r²SCAN+rVV10 gives BeGa2I4 (Cm) a VB1–VB2 splitting of 0.37 eV.

DFT (r2SCAN) predicts that MnNb2Ta (I4/mmm) has an atomic volume of 16.1 Å^3/atom.